ZrHfSe₄ (I4̄m2), at 1.5 GPa
functional: MACE-MPA-0 (machine-learned potential)
average volume per atom: 26.0 Å³ per atom